## PdNi3 (R-3m), (11-20) surface, 5.1 Å film
DFT (PBEsol) results
work function: 4.71 eV

## LaRuGe (P4/nmm, No. 129), (100) slab, 12.9 Å film
DFT-LDA results
work function: 3.42 eV

## Ta2RuPt (C2/m), (001) surface, 14.5 Å film
AM05 results
work function: 3.88 eV

## Ag7Cu3 (Amm2), (010) surface, 4.0 Å film
DFT (PBEsol) results
work function: 4.63 eV